Calculated properties

We ran MACE-MPA-0 (machine-learned potential) on V4IrNi3 (R-3m) and found that its volume is 12.9 Å³/atom. When Zn8SeTe7 (Pmm2) is calculated with DFT (PBEsol), the volume is 27.1 Å³/atom. We ran MACE-MPA-0 (machine-learned potential) on TlPdF3 (Pm-3m) and found that its volume is 16.4 Å³/atom. We ran DFT (PBEsol) on AgCu2BiSe4 (I-42m) and found that its volume is 24.2 Å³/atom.